DFT results

crystal & space group & functional & remark & enthalpy of mixing ΔH$_{mix}$ from the Pm$\bar{3}$m end members TiCo$_3$ and TaCo$_3$ [meV per atom] \\
\hline
Co$_9$Ti$_2$Ta & P$\bar{3}$m1 & optB88-vdW & doubtful: it includes the strain energy of another functional's geometry & -5.420 \\